Calculated properties

BAs (space group Fmm2, orthorhombic), 2D form, 2 layers by rVV10 (remark: doubtful: the cell's symmetry or starting geometry may have kept it from a lower structure) => energy of cleavage 0.34 J m⁻²
CdCl2 (space group R-3m, rhombohedral), 2D form, 1 layer by PBEsol+D3 => energy of cleavage 0.29 J m⁻²